Simulation summary

clean 2×1-reconstructed Si(001) surface containing rebonded SB steps, reaction SiH3CH3(g) → SiH2CH3* + H* (dissociative adsorption) at two neighbouring rebonded atoms at a step's foot (bare Si and bare Si), A = 4.73 nm² per surface cell / HSE06-D3(BJ)//r²SCAN+rVV10 (remark: not checked against measurements; other bonds change too; the steps were kept buckled, though a level form with spins is lower in some methods) / precursor-state adsorption energy before reaction (negative = bound) -0.84 eV
α-cristobalite SiO2(101) surface with 4.9 single silanols/nm², etch step (*O)3HfF + HCl(g) → (*O)2HfClF···*OH (HCl adding across the Hf-O back bond; Hf in place of the reacting Si atom), simulation cell of 1.63 nm² / r²SCAN+rVV10 (remark: not checked against measurements; a lower adsorbed state, with the proton already passed, may exist) / adsorption energy of the pre-reaction complex (negative if exothermic) -0.51 eV
surface-fluorinated α-Al2O3(0001), 10.2 F nm⁻², ligand transfer F* + Hacac → acac* + HF, which hands acac to a top Al atom (originally bonded to 2 O and 2 F), surface area of 1.37 nm² per cell / HSE06-D3(BJ)//r²SCAN+rVV10 (remark: not checked against measurements; the starting site has a lower form) / adsorption energy of the unreacted molecule (negative = exothermic) -1.80 eV / reaction energy ΔE = E(separated products) − E(separated reactants) -1.29 eV / reaction energy with products still adsorbed, relative to the separated reactants -1.70 eV / product desorption energy 0.41 eV
amorphous Si3N4 functionalized with NH2 (4.3/nm²) and NH (4.3/nm²), etch step (*N)SiF3 + H2O(g) → *NH + SiF3(OH)(g) (H2O breaking the last Si-N back bond; once the site has reacted with 2 HF; the site also has a dative bond to *NH2), Si site with initial bond lengths Si–F 1.61, 1.61 and 1.63 Å, Si–N 1.73 and 2.15 Å, cleavage of the 1.73 Å bond, 1.16 nm² surface cell / HSE06-D3(BJ)//r²SCAN+rVV10 (remark: not checked against measurements; one patch of a glass that a learned potential made; one site of one small amorphous model; the surface is metastable, as it has a lower form) / adsorption energy of the pre-reaction complex (negative if exothermic) -0.42 eV
clean Si0.75Ge0.25(001)-2×1, strained to the lattice of Si (−1.0%), reaction BH3(g) → BH2* + H* (dissociative adsorption) at the two atoms of one dimer (bare Ge and bare Ge), 2.36 nm² cell / RPBE//r²SCAN+rVV10 (remark: not checked against measurements; one random arrangement of the alloy) / precursor-state adsorption energy before reaction (negative = bound) -0.93 eV / overall reaction energy, from the separated reactants to the product -0.84 eV
(2×1) Ge(100) with Cl on every dimer atom, one each, etch step (*Ge)2(*GeCl)GeCl + H(g) → (*Ge)2GeHCl + *GeCl• (H• breaking the Ge-Ge dimer bond), surface area of 1.28 nm² per cell / r²SCAN+rVV10 (remark: not checked against measurements; the radical is already chemically bound) / adsorption energy of the unreacted molecule (negative = exothermic) -0.54 eV
hydroxylated m-HfO2(-111) with 2.3 terminal and 2.3 bridging OH groups per nm², reaction O-H* + SiPh(OMe)3 → O-SiPh(OMe)2* + MeOH (first ligand exchange), A = 1.31 nm² per surface cell / r²SCAN+rVV10 (remark: not checked against measurements) / precursor-state adsorption energy before reaction (negative = bound) -2.35 eV / net reaction energy including product desorption, from separated reactants to separated products -2.06 eV / energy change from separated reactants to products still adsorbed on the surface -3.27 eV / desorption energy of the gaseous product 1.21 eV
Ir(111) clean surface, reaction BH3 → BH2* + H* (dissociative adsorption), A = 1.02 nm² per surface cell / r²SCAN+rVV10 (remark: not checked against measurements) / precursor-state adsorption energy before reaction (negative = bound) -2.96 eV
otherwise clean GaN(11-20), reaction H2O(g) + CH3* → OH* + CH4(g) (exchange with a surface group; the molecule's H atom bonds to the surface group's C atom, and the rest of the molecule stays on the surface) at a surface Ga atom, a neighbouring N bears H, 1.14 nm² cell / HSE06-D3(BJ)//r²SCAN+rVV10 (remark: not checked against measurements) / energy of adsorption of the unreacted species (exothermic taken as negative) -1.52 eV / reaction energy after byproduct desorption, relative to the separated reactants -0.05 eV
MgF2(110), ligand transfer F* + Hhfac → hfac* + HF, which hands hfac to a top Mg atom (originally bonded to 5 F), surface area of 1.58 nm² per cell / ωB97M-V//r²SCAN+rVV10 (remark: not checked against measurements) / adsorption energy of the unreacted molecule (negative = exothermic) -1.54 eV / E_rxn for the most stable form of the surface found, isolated reactants to isolated products -0.70 eV
fluorinated wurtzite ZnO(10-10) with 11.9 F/nm², ligand transfer F* + AlCl3 → Cl* + AlFCl2, which hands Cl to a top Zn atom (originally bonded to 4 F and 1 O), surface area of 1.34 nm² per cell / rev-vdW-DF2//r²SCAN+rVV10 (remark: not checked against measurements; a ligand has nearly transferred in the adsorbed state; the surface is metastable, as it has a lower form) / adsorption energy of the unreacted molecule (negative = exothermic) -1.61 eV
Si0.5Ge0.5(100), with OH on each dimer's Si and H on its Ge, on alternate sides of the row, etch step (*Ge)(*GeH)(*Si)Si(OH) + HBr(g) → (*Ge)(*GeH)(*Si)SiBr + H2O(g) (HBr replacing OH), at the Si that starts bonded to O at 1.66, Si at 2.36, Ge at 2.40 and Ge at 2.47 Å, whose 1.66 Å bond breaks, 1.22 nm² cell / RPBE//r²SCAN+rVV10 (remark: not checked against measurements; one random arrangement of the alloy) / adsorption energy of the pre-reaction complex (negative if exothermic) -0.12 eV / reaction energy ΔEr (free reactants → free products) -0.29 eV / relative energy of the adsorbed product state (separated reactants = 0) -0.15 eV / desorption energy of the gas-phase product -0.14 eV
Rh(111) clean surface, reaction SiH2Cl2 → SiH2Cl* + Cl* (dissociative adsorption), A = 0.99 nm² per surface cell / RPBE//r²SCAN+rVV10 (remark: not checked against measurements; its electronic state is in doubt; r2SCAN+rVV10's magnetism here may be an artefact) / precursor-state adsorption energy before reaction (negative = bound) 0.32 eV
4H-SiC(000-1) with single-bilayer steps and hydrogen passivation everywhere but the reaction site, reaction SiCl2(g) + CH3* → CH2(SiHCl2)* (insertion in a surface bond) at a surface Si atom at a step's edge, adjacent Si-H group, surface supercell of 2.62 nm² / ωB97M-V//r²SCAN+rVV10 with a CCSD(T) cluster correction (remark: not checked against measurements) / precursor-state adsorption energy before reaction (negative = bound) -0.58 eV / overall reaction energy, from the separated reactants to the product -1.88 eV
hydroxylated m-ZrO2(-111) (4.5 bridging OH nm⁻²), reaction O-Zr(C5H5)(NMe2)2* + O3 → O-Zr(NMe2)2(C5H5O3)* (oxidant's insertion; following O-H* + ZrCp(NMe2)3 → O-Zr(C5H5)(NMe2)2* + HNMe2; the grafted Zr is bonded to two O of the surface), A = 1.33 nm² per surface cell / rev-vdW-DF2//r²SCAN+rVV10 (remark: not checked against measurements; an electron probably moves on adsorption; the surface has already gained unpaired spins) / precursor-state adsorption energy before reaction (negative = bound) -1.12 eV
diamond(111), with one H on each top C atom, reaction C-H* + Hf(NMe2)4 → C-Hf(NMe2)3* + HNMe2 (ligand exchange on a hydrogen-ended surface), A = 0.88 nm² per surface cell / r²SCAN+rVV10 (remark: not checked against measurements; crowded by its periodic images) / precursor-state adsorption energy before reaction (negative = bound) -0.76 eV
bare hexagonal La2O3(0001), reaction HfCl4 → HfCl3* + Cl* (dissociative adsorption), A = 1.20 nm² per surface cell / r²SCAN+rVV10 (remark: not checked against measurements) / precursor-state adsorption energy before reaction (negative = bound) -2.88 eV / overall reaction energy, from the separated reactants to the product -2.21 eV / ΔE_rxn from the separated reactants to the product, at the most favourable site found -3.07 eV
unmodified anatase TiO2(101), etch step *TiCl + HCl(g) → *TiCl-Cl + H (on 1 O) (HCl splitting its H-Cl bond; once the site has reacted with 1 HCl), surface area of 1.16 nm² per cell / ωB97M-V//r²SCAN+rVV10 (remark: not checked against measurements) / adsorption energy of the unreacted molecule (negative = exothermic) -0.64 eV
otherwise H-covered AlN(0001), reaction NH3(g) + Cl* → NH2* + HCl(g) (exchange with a surface group; the molecule's H atom bonds to the surface group's Cl atom, and the rest of the molecule stays on the surface) at a surface Al atom, H on three top atoms in four, a neighbouring Al bears H, 1.00 nm² cell / rev-vdW-DF2//r²SCAN+rVV10 (remark: not checked against measurements) / precursor-state adsorption energy before reaction (negative = bound) -2.58 eV / net reaction energy including product desorption, from separated reactants to separated products 0.07 eV